Computed values

Formula	Symmetry	Theory	Formation energy per atom [eV/atom]
Ca2MgIn8	P4/mmm	r2SCAN meta-GGA	-0.30
NiTaSi	#11	r2SCAN meta-GGA	-0.67
Mg8PtSi2	C2/m	r2SCAN meta-GGA	-0.25
Ga8Cu3Lu3	#71	r2SCAN meta-GGA	-0.47
Ni3Fe2SbP6O24	#146	r2SCAN+U	-1.99
LuAcS3	Cmcm	r2SCAN meta-GGA	-2.46
BaSrPtGe	R3m	r2SCAN+rVV10	-0.75
Pd2CuK3F9	#12	r2SCAN meta-GGA	-2.20